Simulation summary

Q: What does HSE06 on r2SCAN geometries give for an O vacancy (charge +1; the missing O was bonded to 2 In and 2 Zn; nearest metals Zn at 1.8 Å, In at 2.0 Å, Zn at 2.1 Å, In at 2.4 Å and Ga at 3.4 Å) in a-InGaZnO4 (cooling rate 270 K/ps) (remark: not checked against measurements; a learned potential made the glass; it may ionize in a larger cell; this form is never the stable one in HSE06)?
A: The second-moment width √M2 of the full In, Ga and H ESR hyperfine envelope is 264.2 mT, the residual In, Ga and H hyperfine-induced ESR width without the dominant nucleus (SD of the full spectrum about its centre) is 34.8 mT and the participation ratio (PR) of the spin density as a fraction of a roughly 170-atom cell is 0.067.

Task: estimate the RPBE-D3//r2SCAN+rVV10 result for ethylene glycol adsorbed on α-cristobalite SiO2(101) with 4.9 single silanols per nm² (coverage 0.61 per nm², intact) (remark: the same calculation in r2SCAN+rVV10 missed its lab check).
Answer: adsorption energy E_ads (negative = exothermic) -0.82 eV

Task: estimate the r2SCAN+rVV10 result for (Y, W) co-doped rutile TiO2 with 2 Y and 1 W on Ti sites in 8 formula units (lowest arrangement found, stress-free, space group Imm2) (remark: not checked against measurements).
Answer: O character of the VBM 0.97, titanium character of the conduction-band-edge states 0.93 and oxygen character of the conduction-band-edge states 0.05

Task: estimate the r2SCAN+rVV10//rev-vdW-DF2 result for the Al–H bond cleavage AlH* → Al* + H* on the Al/Ni-terminated (110) face of NiAl (remark: this method puts whole depositions too far uphill).
Answer: energy change of the surface reaction, each species adsorbed on its own 0.34 eV